DFT results

## Zr₂N₂O (space group Cc, No. 9)
DFT (r2SCAN) results
calculated Eg (direct): 2.430 eV